Simulation summary

* FeCo4Ni4 (I4/mmm): DFT (r2SCAN) minimum cobalt–nickel bond distance d<sub>min</sub> 2.44 Å, minimum iron–nickel bond distance d<sub>min</sub> 2.47 Å
* MoTi<sub>2</sub>Mg (No. 123): DFT (r2SCAN) shear modulus of elasticity 37.5 GPa, E-modulus 99.7 GPa, Poisson ratio (ν) 0.33, density 5.06 g/cm^3, bulk modulus B 90.8 GPa, universal anisotropy index A^U 0.89
* Cs3AgTe2O8 (P-3m1): DFT (r2SCAN) m<sub>h</sub> (∥ ab) 4.8 mₑ
* Al<sub>4</sub>InCuS<sub>8</sub> (No. 160): DFT (r2SCAN) convex hull distance ΔE<sub>hull</sub> 29 meV atom⁻¹, cohesive energy of the solid 4.22 eV atom⁻¹, density 3.48 g/cm^3